First-principles data

Formula, Symmetry, Case, Theory, Remark, Result, observed
Mn2GeO4, Pnma, -, r²SCAN+U, -, ρ_calc 4.78 g/cc; formation energy with respect to competing phases -23 meV/atom, "density 4.79 g/cm³ (α, olivine type, X-ray density)"
Ba2Mg3O5, Cmcm, -, r2SCAN, -, calculated bandgap 2.37 eV, -
orthorhombic PdMnGe2, Pmn21, -, r2SCAN, -, atomic volume 15.8 Å3/atom, -
zinc blende CdTe, F-43m, temperature: 300, Boltzmann equation in r²SCAN+rVV10, -, "directionally averaged lattice thermal conductivity κL at 300 K from the r2SCAN phonon BTE 5.60 W m-1 K-1; lattice contribution to the thermal conductivity along the least conducting axis at 300 K, calculated by solving the BTE with the r²SCAN functional 5.60 W m-1 K-1; ratio of maximum to minimum directional lattice thermal conductivity at 300 K from the Boltzmann transport equation with the r2SCAN functional 1.00; r2SCAN BTE mode-averaged phonon linewidth normalized by frequency at 300 K 2.70 %; fraction of the phonon thermal conductivity carried by interband tunneling at 300 K (r2SCAN BTE) 1.59 %", "thermal conductivity 5.85 W/(m K) (sphalerite, 300 K)"
orthorhombic TeS7, P212121, "light: 450, lifetime: 1, gap: HSE06, bands: semilocal", AMSET (on r²SCAN's bands), -, electron mobility μn in the solar cell 30.2 cm² V⁻¹ s⁻¹; hole mobility (μh) of the cell's absorber 14.8 cm² V⁻¹ s⁻¹, -
monoclinic FeNiY2O6, P21/c, -, r²SCAN+U, -, calculated bandgap 0.00 eV, -
Ni3VO5, Cm, -, r²SCAN+U, -, maximum local magnetic moment 1.65 Bohr magnetons; saturation magnetisation μ_0M_s 0.00 T; min(E_non-FM) − EFM -39 meV per magnetic atom, -
Ba3Zn3N4, Pnna, -, r2SCAN, -, atomic volume 19.3 Å3/atom, -
monoclinic MnRhO5Se, Pc, -, r²SCAN+U+rVV10, the magnetic order is undecided, net spin moment 0.19 μ_B/atom, -
tetragonal CrV8Hf3, P-4m2, -, r2SCAN, -, calculated bandgap 0.00 eV, -
Ni3Fe5AlCr3O15N, Cm, -, r2SCAN, -, formation enthalpy -1.85 eV atom⁻¹, -
monoclinic GaAuPd2O5, P21/m, -, r2SCAN, -, ρ_calc 8.10 g/cc; formation energy with respect to competing phases 55 meV/atom; cohesive energy 4.03 eV atom⁻¹, -
tetragonal MoMn2LiO4, I4/mmm, -, r²SCAN+U, -, atomic volume 10.6 Å3/atom, -
tetragonal TaLi2O3, I4/mmm, -, r2SCAN, -, net spin moment 0.00 μ_B/atom, -
orthorhombic PdLa2S5, Pmc21, -, r²SCAN+rVV10, -, ρ_calc 5.18 g/cc; formation energy with respect to competing phases 58 meV/atom; cohesive energy 5.23 eV atom⁻¹, -
rhombohedral BiFrPo2, R-3m, -, r²SCAN+rVV10, -, B0 26 GPa, -
Na4CuO3, Cm, -, r²SCAN+U, -, net spin moment 0.00 μ_B/atom, -
rhombohedral MoZnBa2O6, R-3m, -, r2SCAN, -, formation enthalpy -2.56 eV atom⁻¹, -
RbAuBr3, C2/m, -, r²SCAN+rVV10, -, formation enthalpy -0.96 eV atom⁻¹, -
tetragonal Mg3BaO4, P4/nmm, -, r2SCAN, -, ρ_calc 4.52 g/cc; formation energy with respect to competing phases 43 meV/atom; cohesive energy 5.19 eV atom⁻¹, -
monoclinic Ti3Cu4S6, P21/m, -, r2SCAN, the magnetic order is undecided, maximum local magnetic moment 0.99 Bohr magnetons; saturation magnetisation μ_0M_s 0.07 T; absolute value of the spin polarization at EF 40 %; min(E_non-FM) − EFM 0.0 meV per magnetic atom, -
rhombohedral Zn5CN2, R-3m, -, r²SCAN+rVV10, -, atomic volume 13.7 Å3/atom, -
Ni2S3, Pmn21, -, r²SCAN+rVV10, -, ρ_calc 4.76 g/cc; cohesive energy 4.24 eV atom⁻¹, -
orthorhombic SnHgLi2Se4, Pmn21, -, r²SCAN+rVV10, -, ρ_calc 5.20 g/cc; formation energy with respect to competing phases -12 meV/atom; cohesive energy 3.07 eV atom⁻¹, "density 5.219 g/cm³ (single crystal, calculated from X-ray cell)"
hexagonal Hf3O4, P-6m2, -, r2SCAN, -, atomic volume 15.7 Å3/atom, -
B1 AlN, -, -, AFQMC on cohesion (with the RPA's size correction), -, cohesive energy from auxiliary-field quantum Monte Carlo 5.66 eV atom⁻¹; correlation share of E_coh 38 %, AlN (P63mc): cohesive energy 5.76 eV per atom (heats of formation)
MgBe3TiB3P3O18, P-6c2, -, "r²SCAN, quasi-harmonic to first order", -, "αc (300 K, r²SCAN) 0.0 ×10⁻⁶ K⁻¹", -
tetragonal In8AgCr, P4mm, -, r2SCAN, -, formation enthalpy 0.01 eV atom⁻¹, -
monoclinic Mo2ThAcRa4O12, Pm, -, HSE06, -, atomic volume 17.1 Å3/atom, -
orthorhombic RhCo3Si2, Pmn21, -, r2SCAN, -, ρ_calc 8.25 g/cc; formation energy with respect to competing phases 12 meV/atom; cohesive energy 5.27 eV atom⁻¹; N(EF) 0.42 per eV per atom, -
cubic Cd8O7Te, Fm-3m, start: HSE06, G₀W₀@HSE06 with spin-orbit coupling, -, "classification margin from one-shot GW 0.43 eV; E_inv (G0W0, negative for inverted bands) -0.65 eV; lasting inversion energy E_inv at the G_0W_0 level -0.43 eV", -
trigonal Mo2Cu2S5, P-3m1, -, r²SCAN+rVV10, -, ρ_calc 5.54 g/cc; formation energy with respect to competing phases 195 meV/atom; cohesive energy 4.50 eV atom⁻¹; N(EF) 0.29 per eV per atom, -